Ti3MoCo2 (Fmm2) (+2% [100] uniaxial strain) was studied in GGA-PBE, where its mean density of states in a window of roughly ±0.2 eV centred on EF equals 1.282 states/eV per atom, its E_strained − E_unstrained equals 3.218 meV/atom and its σ (uniaxial, tension positive) equals 3.945 GPa.
Pt2Pd3RuSi3 (Pm) (-0.75% [100] uniaxial strain) was studied in vdW-DF, where its mean density of states in a window of roughly ±0.2 eV centred on EF equals 0.400 states/eV per atom.
Within GGA-PBE, CoPd2NiGe4 (Pm) is found to have a mean density of states in a window of roughly ±0.2 eV centred on EF of 0.334 states/eV per atom.
ordered CdS0.75Se0.25 (C2/m) ((001) biaxial strain, ε = -0.5%) was studied in GGA-PBE, where its mean density of states in a window of roughly ±0.2 eV centred on EF equals 0.060 states/eV per atom, its E_strained − E_unstrained equals 0.554 meV/atom and its average in-plane stress (σxx + σyy)/2 (tensile > 0) equals -0.607 GPa.
Within r²SCAN+rVV10, HfWSe2Te2 (P2/m) is found to have a mean density of states in a window of roughly ±0.2 eV centred on EF of 0.552 states/eV per atom.
MgLi2 (Fd-3m) was studied in LDA, where its mean density of states in a window of roughly ±0.2 eV centred on EF equals 0.526 states/eV per atom.
VReS3Se (P3m1) was studied in PBE+D3(BJ), where its mean density of states in a window of roughly ±0.2 eV centred on EF equals 0.694 states/eV per atom, its near-EF spin polarization equals -4.08 % and its maximum local spin moment equals 0.527 μ_B.
MnHgSeTe (P3m1) was studied in LDA (remark: not the ground state), where its mean density of states in a window of roughly ±0.2 eV centred on EF equals 0.363 states/eV per atom, its average band velocity magnitude at EF equals 2.062 10⁵ m/s, its near-EF spin polarization equals -49.62 % and its maximum local spin moment equals 4.019 μ_B.
CaSn (Cmcm) (lattice parameters set to CaAg values) was studied in PBE+D3(BJ), where its mean density of states in a window of roughly ±0.2 eV centred on EF equals 0.796 states/eV per atom.
Within RPBE, delta2-molybdenum mononitride (remark: doubtful: the k-mesh, or the interpolation on it, may be too coarse) is found to have a mean density of states in a window of roughly ±0.2 eV centred on EF of 0.476 states/eV per atom and an average band velocity magnitude at EF of 6.842 10⁵ m/s.
Within GGA-PBE, ordered Ta0.5Nb0.5B (Amm2) (shear strain of +2.25% between the [001] and [100] directions) is found to have a mean density of states in a window of roughly ±0.2 eV centred on EF of 0.220 states/eV per atom and an average band velocity magnitude at EF of 6.077 10⁵ m/s.
Within r²SCAN, ordered W0.2Mo0.8 (I4/mmm) is found to have a mean density of states in a window of roughly ±0.2 eV centred on EF of 0.828 states/eV per atom.
Pt2Si (P63/mmc) (at 20 GPa) was studied in r²SCAN, where its mean density of states in a window of roughly ±0.2 eV centred on EF equals 0.420 states/eV per atom.
MnCdO2 (P4/mmm) (lattice parameters set to MgCdO2 values) was studied in LDA, where its mean density of states in a window of roughly ±0.2 eV centred on EF equals 0.190 states/eV per atom, its average band velocity magnitude at EF equals 3.181 10⁵ m/s, its near-EF spin polarization equals 49.54 % and its maximum local spin moment equals 4.394 μ_B.
Within GGA-PBE, Li2MnCoAs2 (P-4m2) ((001) biaxial strain, ε = +1.2%) (remark: doubtful) is found to have a mean density of states in a window of roughly ±0.2 eV centred on EF of 0.555 states/eV per atom, a near-EF spin polarization of 0.70 %, a maximum local spin moment of 2.487 μ_B, an E_strained − E_unstrained of 1.439 meV/atom and an average in-plane stress (σxx + σyy)/2 (tensile > 0) of 1.341 GPa.
CoPtNi (P3m1) was studied in GGA-PBEsol, where its mean density of states in a window of roughly ±0.2 eV centred on EF equals 1.158 states/eV per atom, its average band velocity magnitude at EF equals 3.314 10⁵ m/s, its near-EF spin polarization equals -70.02 % and its maximum local spin moment equals 1.800 μ_B.
Within GGA-PBE, PbHgSeTe (R3m) is found to have a mean density of states in a window of roughly ±0.2 eV centred on EF of 0.255 states/eV per atom and an average band velocity magnitude at EF of 5.836 10⁵ m/s.
Within GGA-PBEsol, PbZnTe2 (R-3m) is found to have a mean density of states in a window of roughly ±0.2 eV centred on EF of 0.206 states/eV per atom and an average band velocity magnitude at EF of 6.051 10⁵ m/s.
Sc2Nb2AuCu (Cm) ((001) plane strained biaxially by +1.5%, remaining dimensions unchanged) was studied in GGA-PBEsol (remark: doubtful: the average over energy may be far from the value at the Fermi level itself, and can even change the other way), where its mean density of states in a window of roughly ±0.2 eV centred on EF equals 0.664 states/eV per atom.
Within GGA-PBE, Hf4TiCN4 (R3m) (-1.5% biaxial strain in the (10-10) plane) is found to have a mean density of states in a window of roughly ±0.2 eV centred on EF of 0.289 states/eV per atom, an E_strained − E_unstrained of 8.430 meV/atom and an average in-plane stress (σxx + σyy)/2 (tensile > 0) of -7.979 GPa.
Within r²SCAN+rVV10, In2AsN (P-4m2) ((001) biaxial strain, ε = -2%) (remark: doubtful) is found to have a mean density of states in a window of roughly ±0.2 eV centred on EF of 0.137 states/eV per atom.
Mo2Ni (Fm-3m) was studied in GGA-PBEsol, where its mean density of states in a window of roughly ±0.2 eV centred on EF equals 1.256 states/eV per atom.
Within PBE+D3(BJ), AlBAs2 (P-3m1) is found to have a mean density of states in a window of roughly ±0.2 eV centred on EF of 0.339 states/eV per atom.
BaPd2Sb2 (P4/mmm) was studied in rev-vdW-DF2, where its mean density of states in a window of roughly ±0.2 eV centred on EF equals 0.512 states/eV per atom.